First-principles data

With r2SCAN, we obtain for YCrMoN4 (Pc) a theoretical Eg of 0.12 eV.
Calculations on HgGeSb2 (I-42d) with r²SCAN+rVV10 yield a density ρ of 6.92 g/cm^3, a cohesive energy Ec of 2.50 eV per atom and a Fermi-level density of states of 0.023 per eV per atom.
Calculations on Cs3LiGe4 (Pnma) with r2SCAN yield a mean atomic volume of 35.3 A^3/atom.
Calculations on cobalt diphosphide (CoP2) (P21/c) with r2SCAN yield a ΔEf of -0.45 eV per atom.